Calculated properties

Calculations on thermal ALD of Mo on Mo(111) from MoO2I2, then B2H6 (doses: 10 Pa for 2 s then 100 Pa for 10 s, with 5 s purges) with a mean-field microkinetic model on optB88-vdW//rev-vdW-DF2 (worse than guessing on published processes) (remark: this model missed its lab check; a real surface may go on oxidising; saturation is unsure, as dense layers rebuild the surface; no growth of Mo, with solid B favoured; that may be false, as this functional puts deposition too far uphill; the precursor alone deposits more if its residues can form a compound) yield a net Mo growth per cycle (400 °C) of 0.00 atoms/nm².